DFT results

According to r²SCAN+rVV10//rev-vdW-DF2, the reaction NH3* → NH2* + H* on Ru(0001) precovered with 1.9 Me-amd per nm² (1.59 nm² cell, Me-amd: N,N'-dimethylacetamidinate) (remark: the same calculation in rev-vdW-DF2 missed its lab check on clean surfaces' barriers; the clean surface's cell may differ in width) has an energy of the transition state less that on the clean surface, both relative to the gas of 0.33 eV.